Q: What does DFT-HSE06 give for SnB12Cl12 [R3]?
A: The theoretical band gap is 4.0 eV.

Q: What does DFT-HSE06 give for In2SrAsP [Pnma]?
A: The theoretical band gap is 0.6 eV.

Task: estimate the DFT-r2SCAN result for Ni6ThCs2P6 [I4/mmm].
Answer: theoretical band gap 0.0 eV

Task: estimate the DFT-HSE06 result for V3Sr5O13 [P-3].
Answer: theoretical band gap 3.8 eV

Q: What does an optimally tuned hybrid with spin-orbit coupling give for MoO3 [R3c]?
A: The theoretical band gap is 3.9 eV.
In the lab, MoO3 (α, orthorhombic) shows a band gap of 3.0 eV (bulk, approximate value).

Q: What does DFT-HSE06 give for AcHO [Pnma]?
A: The theoretical band gap is 4.7 eV.

Task: estimate the DFT-HSE06 result for BiKO3 [Cmcm].
Answer: theoretical band gap 2.1 eV
In experiments on BiKO3 (phase not stated), the band gap is 2.04 eV.

Task: estimate the DFT-HSE06 result for CsMgF3 [P63/mmc].
Answer: theoretical band gap 9.0 eV

Q: What does DD-r2SCANH with spin-orbit coupling give for Cd2PI [I-42d]?
A: The theoretical band gap is 2.3 eV.

Q: What does HSE06+D3 give for Bi2SnTe4 [R-3m]?
A: The theoretical band gap is 0.6 eV.

Q: What does DFT-HSE06 give for Cs3TaTe2S2 [Pnma]?
A: The theoretical band gap is 2.8 eV.

Task: estimate the evGW0 result for orthorhombic YF3 [Pnma].
Answer: theoretical band gap 12.8 eV